Formula  Space group  System  Method  Result
Mn2CoAl  F-43m  +1.5% biaxial strain in the (110) plane  HSE06  strain energy 2.963 meV per atom; mean in-plane stress σ_∥ (positive = tensile) 2.673 GPa
SrCoF6  R-3m  +2.25% uniaxial strain along [1-100], other dimensions held  PET-OMat-S (machine-learned potential)  strain energy 1.118 meV per atom; uniaxial tensile stress (negative in compression) 1.195 GPa
33R-carborundum  R3m  (0001)-plane biaxial strain: +3%, cell clamped out of plane  SG4  strain energy 33.17 meV per atom; mean in-plane stress σ_∥ (positive = tensile) 16.25 GPa
Mg3ZnO4  Pmm2  +1.5% biaxial strain in the (001) plane  WC  strain energy 2.448 meV per atom; mean in-plane stress σ_∥ (positive = tensile) 2.253 GPa
trigonal barium silicide  -  +1.5% (0001) biaxial strain  PET-OMAD-S (machine-learned potential)  strain energy 3.852 meV per atom; mean in-plane stress σ_∥ (positive = tensile) 1.508 GPa
rhombohedral PbSnSSe  R3m  -0.8% [1-100] uniaxial strain  r²SCAN+rVV10  strain energy 0.260 meV per atom; uniaxial tensile stress (negative in compression) -0.520 GPa
tetragonal Cd2OTe  I-42d  +3% (001) biaxial strain  PET-OMat-S (machine-learned potential)  strain energy 3.588 meV per atom; mean in-plane stress σ_∥ (positive = tensile) 0.813 GPa
NaLiCdO2  P3m1  -3% biaxial strain in the (11-20) plane  r²SCAN  strain energy 9.426 meV per atom; mean in-plane stress σ_∥ (positive = tensile) -4.226 GPa